Computed values

crystal	system	functional	equilibrium length of the product's new Ge-F bond [Å]
Ge(110), with one H on each top Ge atom	etch step (*Ge)(*GeH)2Ge• + CH3F(g) → (*Ge)(*GeH)2GeF + CH3(g) (the dangling bond taking F from CH3F), 1.36 nm² cell	r²SCAN+rVV10	1.78